Computed values

## tetragonal P42/nmc HfO2 with Y substituting 12.5% of the cation sites and charge-compensating vacancies on 3.12% of the O sites, zero pressure, one Hf28Y4O62 SQS
LDA results
remark: the same calculation in r2SCAN+rVV10 missed its lab check; the tetragonal cell is distorted, and is tetragonal only on average
total energy difference with respect to the polar Pca2_1 polymorph: -21.7 meV per formula unit

## In,Nb co-doped antipolar orthorhombic Pbca HfO2 with 3.12% In and 3.12% Nb on the cation sites, zero pressure, one Hf30InNbO64 SQS
r2SCAN+rVV10 results
remark: not checked against measurements
total energy difference with respect to the polar Pca2_1 polymorph: -19.7 meV per formula unit

## antipolar Pbca phase of ZrO2 with La substituted on 12.5% of the cation sites and 3.12% of the O sites vacant for charge compensation, zero pressure, one Zr28La4O62 SQS
HSE06 on r2SCAN+rVV10 geometries results
remark: not checked against measurements; the polar phase is strongly distorted
total energy difference with respect to the polar Pca2_1 polymorph: 6.5 meV per formula unit

## antipolar orthorhombic HfO2 (space group Pbca) in which lanthanum and yttrium substitute for 6.25% and 6.25% of the cations, respectively, and 3.12% of the oxygen sites are left empty to compensate, zero pressure, one Hf28La2Y2O62 SQS
HSE06 on r2SCAN+rVV10 geometries results
remark: not checked against measurements
total energy difference with respect to the polar Pca2_1 polymorph: -1.1 meV per formula unit